Computed values

Calculations on the gas-phase abstraction Ru(cod)(CO)3 + Cl → Ru(cyclo[CH2CH2CHCHCH2CHCHCH])(CO)3 + HCl (cod: 1,5-cyclooctadiene) with r2SCAN-D4//ωB97X-D3(BJ) (remark: the same calculation in ωB97M-V missed its lab check on activation energies) yield an enthalpy barrier at 298 K with respect to the free reactants on the doublet potential energy surface of -88.6 kJ/mol. Calculations on the gas-phase reaction SiCl₃OCH₃ + CH₃OH → SiCl₂(OCH₃)₂ + HCl with CCSD(T)//ωB97X-D3(BJ) (remark: the same calculation in ωB97M-V missed its lab check on activation energies) yield an enthalpy of the singlet transition state relative to the separated reactants at 298 K of 61.0 kJ/mol. Calculations on the gas-phase protolysis Cu(dmap)2 + CH3CH(CH3)OH → Cu(CH3CH(CH3)O)(dmap) + Hdmap (Hdmap: 1-dimethylamino-2-propanol, dmap: 1-dimethylamino-2-propoxide) with PW6B95-D3(BJ)//ωB97X-D3(BJ) (remark: the same calculation in ωB97M-V missed its lab check on activation energies; the saddle lies below the separated products) yield an enthalpy barrier at 298 K with respect to the free reactants on the doublet potential energy surface of -9.9 kJ/mol. With r2SCAN-D4//ωB97X-D3(BJ), we obtain for the gas-phase silylation Co(acac)2 + SiH2Cl2 → Co(SiHCl2)(acac) + Hacac (Hacac: acetylacetone (enol), acac: acetylacetonate) (remark: not checked against measurements; the saddle lies below the separated products) a Δ‡H at 298 K (quartet path, vs. separated reactants) of 115.1 kJ/mol.